Calculated properties

Calculations on monoclinic TiCu3O4 [C2/m] with r²SCAN+U yield a density of states effective mass for electrons of 10 mₑ, a NC (300 K) of 7.9e+20 per cm³, a splitting between the lowest CB and the next like-spin CB of 0.80 eV, a mh of 4.8 mₑ, a mdh* of 12 mₑ and an effective DOS Nv (T = 300 K) of 1e+21 per cm³.

With r²SCAN+U, we obtain for MgCoFeO4 [P4122] a density of states effective mass for electrons of 15 mₑ, a NC (300 K) of 1.4e+21 per cm³, a splitting between the lowest CB and the next like-spin CB of 0.00 eV, a mh of 7.6 mₑ, a mdh* of 7.4 mₑ and an effective DOS Nv (T = 300 K) of 5.1e+20 per cm³.

With r2SCAN meta-GGA, we obtain for trigonal BiLiRbF6 [P-31c] a density of states effective mass for electrons of 6.7 mₑ, a NC (300 K) of 4.3e+20 per cm³, a mh of 12 mₑ and an effective DOS Nv (T = 300 K) of 1.4e+21 per cm³.

Calculations on RbCl2F8 [C2/m] with r2SCAN meta-GGA yield a density of states effective mass for electrons of 16 mₑ, a NC (300 K) of 1.6e+21 per cm³, a splitting between the lowest CB and the next like-spin CB of 3.71 eV, a mh of 11 mₑ, a mdh* of 20 mₑ and an effective DOS Nv (T = 300 K) of 2.2e+21 per cm³.

Calculations on Ba6P3Cl2 [C2/m] with r²SCAN+rVV10 yield a density of states effective mass for electrons of 1.5 mₑ, a NC (300 K) of 4.5e+19 per cm³, a splitting between the lowest CB and the next like-spin CB of 0.24 eV, a mh of 4.5 mₑ, a mdh* of 8.4 mₑ and an effective DOS Nv (T = 300 K) of 6.1e+20 per cm³.

Calculations on triclinic Fe2CaTlBr8 [P1] with r²SCAN+U+rVV10 yield a density of states effective mass for electrons of 16 mₑ, a NC (300 K) of 1.6e+21 per cm³, a splitting between the lowest CB and the next like-spin CB of 0.02 eV, a mdh* of 17 mₑ, an effective DOS Nv (T = 300 K) of 1.8e+21 per cm³ and an energy separation to the next valence band of the same spin of 0.64 eV.

Calculations on monoclinic Ca6N3Se [P21/m] with r2SCAN meta-GGA yield a density of states effective mass for electrons of 2.2 mₑ, a NC (300 K) of 8.1e+19 per cm³, a splitting between the lowest CB and the next like-spin CB of 0.28 eV, a mh of 5.9 mₑ, a mdh* of 11 mₑ and an effective DOS Nv (T = 300 K) of 9.5e+20 per cm³.

Calculations on Ba5TaN4F2 [Amm2] with r2SCAN meta-GGA yield a density of states effective mass for electrons of 2.5 mₑ, a NC (300 K) of 9.8e+19 per cm³, a splitting between the lowest CB and the next like-spin CB of 0.01 eV, a mh of 3.7 mₑ, a mdh* of 6.4 mₑ and an effective DOS Nv (T = 300 K) of 4.1e+20 per cm³.

Calculations on AgMgPdF6 [C2/c] with r2SCAN meta-GGA yield a density of states effective mass for electrons of 5.4 mₑ, a NC (300 K) of 3.2e+20 per cm³, an energy separation to the opposite-spin conduction band minimum of 0.60 eV, a mh of 2.9 mₑ and a mdh* of 2.1 mₑ.

Calculations on trigonal BaBiP2O8 [P-3] with r2SCAN meta-GGA yield a density of states effective mass for electrons of 3.3 mₑ, a NC (300 K) of 1.5e+20 per cm³, a mh of 26 mₑ, a mdh* of 22 mₑ, an effective DOS Nv (T = 300 K) of 2.5e+21 per cm³ and an energy separation to the next valence band of the same spin of 0.58 eV.

Calculations on monoclinic CoNiKF6 [C2] with r²SCAN+U yield a density of states effective mass for electrons of 28 mₑ, a NC (300 K) of 3.8e+21 per cm³, a splitting between the lowest CB and the next like-spin CB of 0.17 eV, a mdh* of 26 mₑ, an effective DOS Nv (T = 300 K) of 3.4e+21 per cm³ and an energy separation to the next valence band of the same spin of 0.05 eV.

With r²SCAN+U, we obtain for HgCrF6 [P-1] a density of states effective mass for electrons of 12 mₑ, a NC (300 K) of 1e+21 per cm³, a splitting between the lowest CB and the next like-spin CB of 1.82 eV, an energy separation to the opposite-spin conduction band minimum of 1.37 eV, a mh of 3.8 mₑ and a mdh* of 2.7 mₑ.

Calculations on monoclinic MnOF2 [P21/c] with r²SCAN+U yield a density of states effective mass for electrons of 8.2 mₑ, a NC (300 K) of 5.9e+20 per cm³, a splitting between the lowest CB and the next like-spin CB of 0.05 eV, a mh of 10 mₑ, a mdh* of 13 mₑ and an effective DOS Nv (T = 300 K) of 1.2e+21 per cm³.

With r²SCAN+U+rVV10, we obtain for tetragonal NiCs2I4 [P4/mmm] a density of states effective mass for electrons of 16 mₑ, a NC (300 K) of 1.7e+21 per cm³, a splitting between the lowest CB and the next like-spin CB of 0.29 eV, a mh of 1.8 mₑ, a mdh* of 4.4 mₑ and an effective DOS Nv (T = 300 K) of 2.3e+20 per cm³.

With r²SCAN+rVV10, we obtain for monoclinic Au3Cs8I4 [C2/m] a density of states effective mass for electrons of 1.4 mₑ, a NC (300 K) of 4.3e+19 per cm³, a splitting between the lowest CB and the next like-spin CB of 0.07 eV, a mh of 3.9 mₑ, a mdh* of 4.9 mₑ and an effective DOS Nv (T = 300 K) of 2.7e+20 per cm³.

With r²SCAN+rVV10, we obtain for orthorhombic O [Fmmm] a density of states effective mass for electrons of 6.0 mₑ, a NC (300 K) of 3.7e+20 per cm³, a splitting between the lowest CB and the next like-spin CB of 0.26 eV, a mh of 4.0 mₑ, a mdh* of 6.5 mₑ and an effective DOS Nv (T = 300 K) of 4.2e+20 per cm³.